Within DFT-r2SCAN, a random mixed crystal of Co$_{0.5}$Al$_{3.5}$C$_{3}$ (space group R$\bar{3}$m) is found to have an average magnitude of the local Co spin moment (atomic spheres) of 1.58 μB.